Simulation summary

r2SCAN + SOC predicts that CsKSiO3 (space group P-1) has a valence-band spin splitting Δv of 0.00 meV, an α (VB spin splitting) of 0.00 eV Å, a conduction band spin-splitting energy of 0.00 meV and a k-linear conduction-band spin-splitting coefficient of 0.00 eV Å.
r2SCAN + SOC gives C20H34N4O8 (space group P-1) a valence-band spin splitting Δv of 0.00 meV, an α (VB spin splitting) of 0.00 eV Å, a conduction band spin-splitting energy of 0.00 meV and a k-linear conduction-band spin-splitting coefficient of 0.00 eV Å.